Simulation summary

- Sr2CdO2Br2 (C2/m): r2SCAN EFG tensor eigenvalue Vzz for O 7.92 ×10²¹ V/m², electric field gradient asymmetry η at the oxygen nucleus 0.01, modulus of the oxygen nuclear quadrupole coupling e²Qq/h 4.90 MHz, position of the highest-frequency peak in the oxygen NQR spectrum 1.47 MHz, EFG tensor eigenvalue Vzz for Br -3.28 ×10²¹ V/m², electric field gradient asymmetry η at the bromine nucleus 0.74
- Zr10Zn3Bi3 (P-62m): r2SCAN EFG tensor eigenvalue Vzz for Zn 3.33 ×10²¹ V/m², electric field gradient asymmetry η at the zinc nucleus 0.48, modulus of the zinc nuclear quadrupole coupling e²Qq/h 9.82 MHz, position of the highest-frequency peak in the zinc NQR spectrum 2.83 MHz, EFG tensor eigenvalue Vzz for Bi 22.6 ×10²¹ V/m², electric field gradient asymmetry η at the bismuth nucleus 0.69
- Bi8Rh8O27 (R3m): r2SCAN volume 12.4 Å³/atom
- ZnNi4Nb (F-43m): r2SCAN wavelength of the reflectance dip 600 nm, reflectivity at the dip 52 %
- BaFe2In9 (P6/mmm): r2SCAN shear modulus 26.7 GPa, E-modulus 67.7 GPa, Poisson's ratio 0.27, ρ 7.25 g/cm3, bulk modulus 47.8 GPa, elastic anisotropy index Aᵁ 0.28
- LiZnIn2Br5 (Cmc21): r2SCAN+rVV10 calculated band gap Eg 1.81 eV
- C2H6N2O (P21/c): r2SCAN+rVV10 effective mass of conduction electrons along a direction inclined 15° to the reciprocal lattice vector a* 0.73 m_0, me* at 15° from c 0.79 m_0, me* along b 1.9 m_0
- InTlGe2Cl8 (P-1): r2SCAN+rVV10 E above hull 64 meV/atom, cohesive energy Ec 3.09 eV/atom, ρ 3.81 g/cm3, formation energy with SOC -1.105 eV/atom
- Rh3RuCa2Si4 (P-4m2): r2SCAN shear modulus 79.8 GPa, E-modulus 198 GPa, Poisson's ratio 0.24, ρ 5.99 g/cm3, bulk modulus 126 GPa, elastic anisotropy index Aᵁ 0.32
- Au3Ca5 (I4/mcm): r2SCAN Au 5d orbital occupancy per atom 9.8, Au 5d-band center vs. EF (occupied states) -4.81 eV
- Rh3Ti4 (R-3): r2SCAN real permittivity ε′ at 633 nm -7.7, imaginary dielectric function ε2(633 nm) 19
- La4NaSe5 (I4/m): r2SCAN+rVV10 ε″ (interband, 0.5 eV) 16, ε″ (interband, 0.75 eV) 18, ε″ (interband, 1 eV) 5.5, ε″ (interband, 1.25 eV) 2.4, ε″ (interband, 1.5 eV) 1.6, ε″ (interband, 2 eV) 2.1